{"compound": "MgAuIn", "space_group": "F-43m", "method": "PBE", "net spin moment [Bohr magnetons per atom]": 0.00}
{"compound": "strontium hafnium sulfide (SrHfS3)", "space_group": "Pnma", "method": "r2SCAN, of the electrons alone, at long wavelengths", "refractive index (RI)": 2.556, "birefringence": 0.234}
{"compound": "Ti2ZnC MAX phase", "method": "r2SCAN", "intraband plasma energy at the r2SCAN level [eV]": 4.23, "line resistivity at 8 nm linewidth and 300 K (square cross-section, r2SCAN) [uOhm cm]": 28.4, "phonon contribution to the resistivity at 77 K (Ziman formula, r2SCAN meta-GGA) [uOhm cm]": 4.86, "phonon-limited temperature coefficient of resistivity α (300 K) [% per K]": 0.379, "electron transport lifetime τ_tr at 300 K (Drude model, r2SCAN) [fs]": 9.6, "resistivity anisotropy ρ_max/ρ_min (r2SCAN)": 4.73}
{"compound": "potassium yttrium carbonate (KY(CO3)2)", "space_group": "P312", "method": "r2SCAN", "net spin moment [Bohr magnetons per atom]": 0.00}